Simulation summary

GGA-PBEsol predicts that cubic ReRhCoSi in F-43m, cubic has a calculated band gap of 0.0 eV.
HSE12s gives Y2TiInN in P4/mmm (on the lattice of Y2HfInN) a calculated band gap of 0.0 eV.
rev-vdW-DF2 gives orthorhombic TaMo5 in Cmmm, orthorhombic a density of states within about 0.2 eV of the Fermi level of 0.531 states/eV per atom.
WC gives monoclinic HfVSi2O7 in C2, monoclinic (at a pressure of 3 GPa) a largest spin moment on one atom of 2.482 μB.
r²SCAN gives tetragonal CdHg2ZnTe4 in P-4m2, tetragonal (+2% biaxial (110) strain at constant perpendicular cell length) an energy relative to the unstrained cell of 7.271 meV/atom and a mean in-plane stress, positive in tension of 1.659 GPa.
WC predicts that tetragonal AgPt in P4/nmm, tetragonal has a density of states within about 0.2 eV of the Fermi level of 0.869 states/eV per atom and a mean Fermi velocity of 4.067 10⁵ m/s.
HSE03 predicts that rhombohedral CoAgCu3 in R3m, rhombohedral has a density of states within about 0.2 eV of the Fermi level of 0.281 states/eV per atom, a spin polarisation near the Fermi level of -15.45 % and a largest spin moment on one atom of 1.950 μB.
GGA-PBEsol gives rhombohedral Mg3ZnSeTe3 in R3m, rhombohedral a volume of 30 Å³/atom.
r²SCAN predicts that monoclinic Cd3Nb2O8 in C2/m, monoclinic has a lowest optical phonon at the zone centre (negative if imaginary) of 54.57 cm⁻¹, a mean electronic relative permittivity of 3.931 and a long-wavelength refractive index (mean over directions) of 1.983.
LDA gives monoclinic MgZn5SSe5 in Pm, monoclinic a hole mass (harmonic mean over directions) of 0.255 m_e.
r²SCAN+rVV10 gives tetragonal CaIr2BP in I4mm, tetragonal a density of states within about 0.2 eV of the Fermi level of 0.238 states/eV per atom.
r²SCAN predicts that tetragonal MnTlSn in I4mm, tetragonal (remark: doubtful: it relaxed to a cell whose proportions differ from the given one's by over 8%) has an energy of formation of 0.2 eV/atom.